Calculated properties

| crystal | symmetry | functional | formation energy [eV per atom] |
|---|---|---|---|
| Ni2GeAs | No. 166 | r²SCAN+rVV10 | -0.09 |